DFT results

Within LDA+U, a vanadium dopant on a Zr site in a sheet of zirconium disulfide (ZrS2) (25% V-doped) is found to have an electron work function of 6.28 eV. Within r2SCAN meta-GGA, a Sb dopant on a Se site (site 1 of 2) in a sheet of ReSeTe (1 of 12 replaced) is found to have an electron work function of 4.90 eV. a (010)-oriented In5ZnPd6 surface (space group C2/m) (20.5 Å slab) was studied in r²SCAN+SOC, where its electron work function equals 4.52 eV. a (001)-oriented AgAu2 surface (space group I4/mmm) (12.3 Å slab) was studied in PBEsol+D3, where its electron work function equals 4.98 eV. The (010) surface of BaMg5Pt2 (space group Immm) (12.2 Å film) was studied in vdW-DF-C09, where its electron work function equals 2.52 eV. A (001)-cut slab of AuPtTi (~8 Å thick, indexed on the ordered crystal's axes, outermost Au replaced by Ag) was studied in HSE06 hybrid DFT, where its electron work function equals 4.49 eV. Within r²SCAN+rVV10, a (101)-oriented RhFeTi4 surface (space group P4/mmm) (5.7 Å slab) is found to have an electron work function of 3.29 eV. The (001) surface of ZrCuSi (space group Pnma) (10.8 Å film) was studied in HSE06 hybrid DFT, where its electron work function equals 3.27 eV.